Within r2SCAN+rVV10, rutile TiO2 with 2 Al for Ti and 1 O vacancy in 16 formula units (lowest arrangement found, (101) film at 0% biaxial strain, space group Fmm2) (remark: not checked against measurements; functionals give different space groups; for one orientation of the dopants) is found to have a Ti effective coordination number of 5.6, a maximum Ti displacement from the ideal position of 0.39 Å and a maximum O displacement from the ideal position of 0.18 Å.

Within r2SCAN+rVV10, monoclinic (P21/c) Hf0.5Zr0.5O2 with Ti on 6.25% of the cation sites (clamped to the polar phase's (001) plane at +2% biaxial strain, in its own lowest orientation, one quasi-random Hf15Zr15Ti2O64 cell) is found to have an effective coordination number of titanium of 5.5, a d$_{mean}$(Ti), bond length of 1.995 Å, an effective coordination number of hafnium of 6.7, a d$_{mean}$(Hf), bond length of 2.124 Å, an effective coordination number of zirconium of 6.7 and a d$_{mean}$(Zr), bond length of 2.134 Å.

perovskite-phase SrTiO$_{3}$ (I4cm phase, (001) film, biaxial strain of -2%) was studied in r2SCAN+rVV10 (remark: not checked against measurements), where its Ti effective coordination number equals 5.8, its maximum Ti displacement from the ideal position equals 0.11 Å and its maximum O displacement from the ideal position equals 0.23 Å.

Within r2SCAN+rVV10, tetragonal (P42/nmc) HfO2 with Ti on 6.25% of the cation sites (clamped to the polar phase's (001) plane at -1% biaxial strain, in its own lowest orientation, one quasi-random Hf30Ti2O64 cell) (remark: the tetragonal cell is distorted, and is tetragonal only on average) is found to have an effective coordination number of titanium of 5.3, a d$_{mean}$(Ti), bond length of 1.945 Å, an effective coordination number of hafnium of 6.6, a d$_{mean}$(Hf), bond length of 2.119 Å, an effective coordination number of oxygen of 3.3 and a d$_{mean}$(O), bond length of 2.106 Å.